{"compound": "In2AlP2As", "space_group": "P3m1", "method": "DFT-PBEsol", "hole mass (harmonic mean over directions) [m_e]": 0.166, "shear modulus (Hill average) [GPa]": 34.20, "Young's modulus (Hill average) [GPa]": 87.96, "elastic constant C11 [GPa]": 121.4, "elastic constant C12 [GPa]": 46.06}
{"compound": "Al6As4PSb", "space_group": "No. 156", "method": "DFT-r2SCAN", "hole mass (harmonic mean over directions) [m_e]": 0.298}
{"compound": "BaBiHgRb", "space_group": "No. 216", "method": "DFT-PBEsol", "hole mass (harmonic mean over directions) [m_e]": 0.374, "shear modulus (Hill average) [GPa]": 14.10, "Young's modulus (Hill average) [GPa]": 35.15, "elastic constant C11 [GPa]": 37.19, "elastic constant C12 [GPa]": 16.02}
{"compound": "At2Ca3I4", "space_group": "No. 2", "method": "r2SCAN+D3(BJ)", "hole mass (harmonic mean over directions) [m_e]": 0.696, "highest zone-centre vibration of the computed cell [cm⁻¹]": 204.5, "energy of mixing from CaAt2 and CaI2 in the P-3m1 structure [meV/atom]": 0.923}
{"compound": "CdN2Zr", "space_group": "No. 166", "method": "AM05", "remark": "doubtful", "hole mass (harmonic mean over directions) [m_e]": 0.603}
{"compound": "Ca2O6PbSn", "space_group": "No. 14", "method": "DFT-r2SCAN", "remark": "doubtful", "hole mass (harmonic mean over directions) [m_e]": 2.254}
{"compound": "Cl3HgIPb2", "space_group": "No. 8", "method": "HISS", "hole mass (harmonic mean over directions) [m_e]": 0.763, "highest zone-centre vibration of the computed cell [cm⁻¹]": 188.9}
{"compound": "PbLa2SnO6", "space_group": "R3", "method": "r2SCAN+rVV10", "hole mass (harmonic mean over directions) [m_e]": 1.986}
{"compound": "CN2OS2", "space_group": "No. 19", "method": "DFT (LDA)", "remark": "doubtful", "hole mass (harmonic mean over directions) [m_e]": 5.992}
{"compound": "Cl2FLu", "space_group": "No. 15", "method": "PBEsol+U", "remark": "doubtful", "hole mass (harmonic mean over directions) [m_e]": 1.410}
{"compound": "BiLu2O8P", "space_group": "No. 5", "method": "DFT-r2SCAN", "remark": "doubtful", "hole mass (harmonic mean over directions) [m_e]": 2.169}
{"compound": "H6Na2Pd", "space_group": "No. 225", "method": "DFT (LDA)", "hole mass (harmonic mean over directions) [m_e]": 0.934}
{"compound": "In2O6SnSr", "space_group": "No. 146", "method": "v2-sregTM", "remark": "doubtful", "hole mass (harmonic mean over directions) [m_e]": 3.580}
{"compound": "K3RbSe4Zn2", "space_group": "No. 8", "method": "r2SCAN+D3(BJ)", "hole mass (harmonic mean over directions) [m_e]": 1.716, "energy of mixing from K2ZnSe2 and Rb2ZnSe2 in the Ibam structure [meV/atom]": 3.467}
{"compound": "AlGaO4S2Y2", "space_group": "No. 107", "method": "DFT-r2SCAN", "hole mass (harmonic mean over directions) [m_e]": 0.813, "highest zone-centre vibration of the computed cell [cm⁻¹]": 685.0, "energy of mixing from YAlO2S and YGaO2S in the P4mm structure [meV/atom]": 1.376}
{"compound": "Pb2SnSTe2", "space_group": "P-3m1", "method": "EV93", "hole mass (harmonic mean over directions) [m_e]": 0.117}